{"compound": "In2Al2N3As", "space_group": "Cm", "method": "DFT (LDA)", "remark": "doubtful: it includes the strain energy of another functional's geometry", "formation enthalpy [eV/atom]": -0.61}
{"compound": "MgCdCl4", "space_group": "C2/m", "system": "two-dimensional (2D) nanosheet, 1 layer", "method": "DFT-r2SCAN", "remark": "doubtful: it includes the strain energy of another functional's geometry", "formation enthalpy [eV/atom]": -1.73}
{"compound": "Sn2Ge3Si3", "space_group": "P3m1", "method": "RPBE", "electronic density of states near the Fermi level (within about 0.4 eV) [states/eV per atom]": 0.059}
{"compound": "In2GaP3", "space_group": "Imm2", "system": "(100)-oriented surface, 6.0 Å film", "method": "HSE06@PBE", "IP [eV]": 5.64}
{"compound": "LiAlBr4 (lithium aluminum tetrabromide)", "space_group": "Cmmm", "system": "point defect V_Li×, 48-atom cell, from the pure elements", "method": "DFT-PBEsol", "defect formation enthalpy ΔH_f [eV]": 3.57}
{"compound": "CsAuSe", "space_group": "Cmcm", "method": "HSE06@PBE", "calculated widest gap in the density of states around E_F [eV]": 2.502, "calculated E_gap (HOMO-LUMO) [eV]": 2.502}
{"compound": "PdNiGeSi", "space_group": "Pmm2", "system": "(110)-oriented surface, 9.3 Å film", "method": "DFT-PBE", "remark": "doubtful: it includes the strain energy of another functional's geometry", "γ_surf [J/m^2]": 0.75}
{"compound": "Y2ScInN4", "space_group": "R3m", "method": "PET-MAD-S 1.6 (machine-learned potential)", "remark": "without LO-TO splitting", "highest Γ-point phonon frequency [1/cm]": 613}
{"compound": "AgInCl4", "space_group": "C2/m", "system": "two-dimensional (2D) nanosheet, 1 layer", "method": "PW91", "E_vac − E_CBM [eV]": 4.50}
{"compound": "Ta2TeS3", "system": "two-dimensional (2D) nanosheet", "method": "DFT (LDA)", "remark": "doubtful", "electronic density of states near the Fermi level (within about 0.4 eV) [states/eV per atom]": 0.624}
{"compound": "tetragonal CuZr2", "method": "DFT-r2SCAN", "electronic density of states near the Fermi level (within about 0.2 eV) [states/eV per atom]": 0.570, "average Fermi velocity [10⁵ m/s]": 4.104}
{"compound": "Ce2ZrO6", "space_group": "P-3m1", "system": "(10-10) surface, 6.5 Å film", "method": "DFT-PBEsol", "IP [eV]": 5.71}
{"compound": "Au2In3Sn", "space_group": "R3m", "system": "(11-20)-oriented surface, 9.3 Å film", "method": "DFT-PBEsol", "electron work function [eV]": 4.36}
{"compound": "wurtzite CdSe", "space_group": "P63mc", "system": "neutral Se vacancy, 36-atom cell", "method": "DFT-PBE", "calculated widest gap in the density of states around E_F [eV]": 1.096, "calculated E_gap (HOMO-LUMO) [eV]": 1.096, "experiment": "undoped CdSe (P63mc): band gap 1.7 eV (bulk)"}
{"compound": "MgZn3O4", "space_group": "Cm", "system": "(010)-oriented surface, 6.5 Å film", "method": "rigid-ion Morse (force field)", "γ_surf [J/m^2]": 1.27}
{"compound": "InAlSb2", "space_group": "Pmm2", "system": "point defect Zn_In, 1 in 8", "method": "DFT-PBE", "remark": "doubtful", "ΔE_sub [eV]": -0.09}